At the rev-vdW-DF2 level, CH₃C(O)CHO on Cu(111) shows a smallest bond length between O of the adsorbate and Cu of the surface of 1.98 Å, a smallest bond length between C of the adsorbate and Cu of the surface of 2.15 Å, a C–H bond length in the adsorbate of 1.10 Å, a r_max(C–C), adsorbate-internal bonds of 1.50 Å and a largest C-O bond length inside the adsorbate of 1.35 Å.